Simulation summary

| Compound | Case | Method | Remark | Arrhenius parameter Ea for the rate constant from the adsorbed state at 250 °C [eV] | log10 of the prefactor of the reaction from the adsorbed state in s⁻¹ at 250 °C | log10 of the first-order rate constant for reaction of the adsorbed species, in s⁻¹, at 250 °C | log10 of the rate constant of the reverse reaction in s⁻¹ at 250 °C | log10 γ (γ = reaction probability per collision) at 250 °C |
|---|---|---|---|---|---|---|---|---|
| a-SiO2 (4.1 OH/nm²) | reaction O-H* + SiPh(OMe)3 → O-SiPh(OMe)2* + MeOH (SiPh(OMe)3 = trimethoxy(phenyl)silane), surface cell area 1.45 nm², p = 10 Pa | transition-state theory on r²SCAN+rVV10 | this method missed its lab check on sticking probabilities; one patch of a glass that a learned potential made; the slab has a lower form | 1.29 | 10.8 | -1.6 | -1.8 | -8.6 |